Formula, Symmetry, System, Method, Remark, Result
Sc8CS4, R-3m, He interstitial, DFT-r2SCAN, -, E_b of one added He atom -1.58 eV; partial atomic volume of a single added He atom 5.7 Å^3; change in total magnetization of the cell upon insertion of one He atom 0.00 μB
Fe21Al2B6, Fm-3m, interstitial He, DFT-r2SCAN, -, E_b of one added He atom -4.22 eV; partial atomic volume of a single added He atom 4.9 Å^3; change in total magnetization of the cell upon insertion of one He atom 0.54 μB
MoN2, P-6m2, interstitial He, DFT-r2SCAN, in a cell of 24 atoms, E_b of one added He atom -3.03 eV; partial atomic volume of a single added He atom 3.5 Å^3
β-Rh2As, -, He interstitial, DFT-r2SCAN, -, E_b of one added He atom -3.25 eV; partial atomic volume of a single added He atom 13.9 Å^3; change in total magnetization of the cell upon insertion of one He atom 0.00 μB
Rh2SnGe, P2_1/c, He interstitial, DFT-r2SCAN, -, E_b of one added He atom -2.46 eV
CaCu2O4, I41/a, interstitial He, DFT-r2SCAN, -, E_b of one added He atom -1.80 eV; partial atomic volume of a single added He atom 7.2 Å^3; change in total magnetization of the cell upon insertion of one He atom 0.00 μB
ZrNbC2, R-3m, He interstitial, DFT-r2SCAN, -, E_b of one added He atom -4.72 eV; partial atomic volume of a single added He atom 5.1 Å^3; change in total magnetization of the cell upon insertion of one He atom 0.00 μB
Na2Rh12Ge7, P-6, He interstitial, DFT-r2SCAN, -, E_b of one added He atom -1.78 eV; partial atomic volume of a single added He atom 5.8 Å^3; change in total magnetization of the cell upon insertion of one He atom 0.00 μB
Ti4GeN2, Cmcm, interstitial He, DFT-r2SCAN, -, E_b of one added He atom -3.62 eV; partial atomic volume of a single added He atom 3.9 Å^3; change in total magnetization of the cell upon insertion of one He atom 0.00 μB
Hf2ZrGaN, Cmcm, He interstitial, DFT-r2SCAN, in a cell of 20 atoms, E_b of one added He atom -2.92 eV; partial atomic volume of a single added He atom 4.5 Å^3
HfZr5N4, C2/m, He interstitial, DFT-r2SCAN, -, E_b of one added He atom -2.37 eV; partial atomic volume of a single added He atom 4.5 Å^3; change in total magnetization of the cell upon insertion of one He atom 0.00 μB